Computed values

At the the mean of r²SCAN and BEEF-vdW level, O2 on Zr(0001), with oxygen at 3/8 ML, away from the pair (remark: may be unconverged) shows an initial work function before O2 adsorbs of 4.13 eV. At the HSE06 (VASP) level, O2 on Os(0001), with oxygen at 3/8 ML, beside the pair (remark: may be unconverged) shows an initial work function before O2 adsorbs of 5.60 eV. At the BEEF-vdW (Quantum ESPRESSO) level, O2 on an Os monolayer on Tc(0001) under -4.8% strain with 3/4 ML of preadsorbed O (remark: may be unconverged) shows an initial work function before O2 adsorbs of 6.39 eV. At the BEEF-vdW (Quantum ESPRESSO, free layers: 2, layers: 4) level, O2/Re(0001) (strain ε = -4.8%, θO = 3/4 ML) (remark: may be unconverged) shows an initial work function before O2 adsorbs of 6.78 eV. At the the mean of r²SCAN and BEEF-vdW level, O2 on Mo(110) in the presence of 3/4 ML of O adatoms (remark: may be unconverged) shows an initial work function before O2 adsorbs of 6.04 eV.